First-principles data

Compound, Symmetry, System, Theory, Result, experimental value
V3Se4Te2, P3m1, ferromagnetically ordered, HSE06+D3(BJ), theoretical electronic band gap 0.00 eV, -
3C-SiC, F-43m, +2% biaxial strain in the (111) plane, PBEsol, lattice parameter along the a axis 4.408 Å; density 3.110 g/cm^3; average nearest-neighbour interatomic distance 1.890 Å; shortest C nearest-neighbour distance 1.890 Å; largest C–ligand distance in the first coordination shell 1.915 Å; strain along the (111) plane normal -0.416 %, "unstrained SiC (3C, F-43m): a = 4.36 Å (300 K); unstrained SiC (zincblende, F-43m): density 3.17 g/cm³ (300 K)"